Simulation summary

At the M05-2X level, an As atom occupying an Al lattice site in zinc aluminate spinel (substitution level 1/16) shows a calculated largest E_g near the Fermi energy of 7.014 eV and a calculated electronic gap between occupied and empty levels of 7.014 eV.
According to GGA-PBEsol, a Hf atom occupying a Zr lattice site (site 1 of 2) in GaZn2NiIr2Zr3 (Cm, No. 8) (substitution level 1/9) has an average DOS within approximately ±0.4 eV of the Fermi level of 0.631 states/eV per atom.
According to r²SCAN, a (0 0 1) slab of TiV5W6 intermetallic (Immm, No. 71) (t_film = 13.0 Å) has a specific surface energy of 3.10 J/m2.
According to PBEsol+DMFT, a neutral Pt antisite on the Ni site (site 1 of 2) in platinum nickel germanide PtNi6Ge (P-6m2, No. 187) (24 atoms per supercell) has a largest paramagnetic-state d-shell local moment at long times of 0.221 μB and a largest instantaneous d-shell moment m_inst of 1.027 μB.
At the r²SCAN level, a (1 1 0) slab of ruthenium tungsten oxide RuWO5 (Pmma, No. 51) (t_film = 4.0 Å) shows an average DOS within approximately ±0.2 eV of the Fermi level of 0.327 states/eV per atom.
According to HSE, the (001) surface of Au2Cu (I4/mmm) (16.5 Å film) has an E_vac − E_F of 4.86 eV.
According to GGA-PBEsol, a (10-10) film of BaCa3Pd (about 14 Å thick (on the ordered crystal's own axes), with La for the outermost Ba) has an average DOS within approximately ±0.2 eV of the Fermi level of 1.166 states/eV per atom.
According to GGA-PBEsol, a neutral Mg antisite on the Ga site in magnesium gallium aluminum oxide MgGaAlO4 (Cm, No. 8) (28 atoms per supercell) has a cell spin magnetic moment of 1 μB and a largest atomic spin magnetic moment of 0.184 μB.